Calculated properties

- F-terminated amorphous HfO2 (6.7 F nm⁻²), reaction Hf(NMe2)4 → Hf(NMe2)3* + NMe2* (Hf(NMe2)4 = tetrakis(dimethylamido)hafnium), 1.19 nm² cell: rev-vdW-DF2//r2SCAN+rVV10 (remark: not checked against measurements; one patch of a glass that a learned potential made; the slab has a lower form) final-state energy with products adsorbed, relative to reactants at infinite separation -2.43 eV